r²SCAN+U predicts that InGaCrF6 (C2) has a nearest-neighbour Ga–F distance of 1.86 Å, a nearest-neighbour Cr–F distance of 2.00 Å and a nearest-neighbour In–F distance of 2.57 Å. r²SCAN+U gives CsNiScF6 (Imma) a nearest-neighbour Ni–F distance of 1.97 Å, a nearest-neighbour Sc–F distance of 2.00 Å and a nearest-neighbour Cs–F distance of 3.03 Å.